[PET-OMAD-S (machine-learned potential)] triclinic CdCu5As2S6Se2 (P1), close pair (remark: doubtful: the cells may differ in a second way, such as a distortion that only some of them made, so their differences needn't come from the stated change): interaction energy of the pair (negative for attraction) = 0.120 eV